Calculated properties

formula	symmetry	system	method	remark	result
magnesium tetraphosphide	P21/c	-	r2SCAN	-	shortest Mg–neighbor distance in the first coordination shell 2.619 Å; maximum first-shell bond length around magnesium 2.880 Å
AuSn	Fm-3m	-	r2SCAN	doubtful	N(E) within ~0.4 eV of E_F 0.498 states/eV per atom
Pt5Ga	P2/m	-	HSE06	-	N(E) within ~0.4 eV of E_F 0.610 states/eV per atom
SnZrI6	R-3	-	GW (G0W0 from r²SCAN)	-	calculated direct gap E_g,dir 2.343 eV
CaMgS2O8	P-3m1	-	MS-B86bl	-	atomic volume 13.0 Å^3/atom
CaBeGe	F-43m	-	PBEsol	-	calculated band gap E_g 0.65 eV
lanthanum silver oxysulfide	Cmme	-	PBE0	-	calculated band gap E_g 3.30 eV
RbSnSb	P3m1	-	PET-OMAD-S (machine-learned potential)	-	wavenumber of the lowest-lying optical phonon at the Brillouin zone centre (negative if imaginary) 67.91 cm^-1
AgInSeTe	Cc	-	PBEsol	-	atomic volume 30.0 Å^3/atom
Mg3NiPd2	P4/mmm	-	MACE-MPA-0 (machine-learned potential)	-	highest zone-center phonon frequency of the computed cell 281.3 cm^-1
α-lithium aluminum oxide	-	-	DD-RSH-CAM	-	calculated band gap E_g 10.61 eV
Ni2CuAl4	I4/mmm	on the lattice of Ni2CuZn4	r2SCAN	-	calculated band gap E_g 0.00 eV
NiSnF6	R-3	-	PBEsol+DMFT	-	calculated band gap E_g 5.85 eV
Cs3RbAs4H4	P1	-	r2SCAN	-	wavenumber of the lowest-lying optical phonon at the Brillouin zone centre (negative if imaginary) 35.30 cm^-1
BaAlGaTe4	P-42m	-	r²SCAN+rVV10	-	calculated band gap E_g 1.33 eV
La2Ag3NiAl2	P3m1	-	PBEsol	-	wavenumber of the lowest-lying optical phonon at the Brillouin zone centre (negative if imaginary) 53.56 cm^-1; basal-plane ρ_e-ph at 300 K 31.91 μΩ-cm; c-axis electron-phonon resistivity at 300 K 155.6 μΩ-cm; EPC constant λ 0.615; mean free path l_e of conduction electrons at 300 K 4.243 nm
hafnium germanate	I41/amd	-	HSE06+BSE	-	RI at 589 nm (incl. excitons) 2.055
TiSiTaC3	Imm2	-	PBEsol	-	atomic volume 9.8 Å^3/atom
BaPdGeSi2	I4mm	-	WC	-	N(E) within ~0.2 eV of E_F 0.343 states/eV per atom
AlRhF6	R-3	+3% uniaxial strain along [1-100]	B3PW91	-	calculated direct gap E_g,dir 4.460 eV
HfPtNiIn	F-43m	-	HSE06	-	calculated band gap E_g 0.00 eV
NaLiSrSiO4	I-4	-	PBEsol	-	atomic volume 11.9 Å^3/atom
Sr4SbTe2Cl	I4/mmm	-	HSE06	-	calculated direct gap E_g,dir 1.805 eV
W2IrAg	Pmmm	-	r2SCAN	-	density ρ 17.98 g/cm³; mean nearest-neighbour (NN) spacing 2.680 Å; a 2.742 Å; lattice parameter b 4.110 Å; unit-cell edge length c 5.475 Å; average distance from the W site to its 12 nearest neighbors 2.796 Å
ordered In3Se1.5S0.5	Pm	-	r2SCAN	-	atomic volume 26.5 Å^3/atom
ZrNiCuSi2	I-4m2	-	r2SCAN	-	atomic volume 13.9 Å^3/atom
ordered Ba0.5Sr0.5Zn	P4/mmm	-	r2SCAN	-	calculated band gap E_g 0.00 eV
Ta3In	P4/mmm	-	LDA	-	N(E) within ~0.2 eV of E_F 0.564 states/eV per atom; mean Fermi speed 3.754 10⁵ m/s
Ba2SrO3	Cmcm	-	MACE-MPA-0 (machine-learned potential)	-	B_0 67 GPa
Ti3Ir2ZnGa2Al	Amm2	-	HSE06	-	atomic volume 15.0 Å^3/atom
BaIrTe	P-6m2	-	LDA	-	N(E) within ~0.2 eV of E_F 0.870 states/eV per atom
GaGeO3	P-31m	-3.6% uniaxial strain along [11-20], other dimensions held	HSE06	-	calculated direct gap E_g,dir 4.531 eV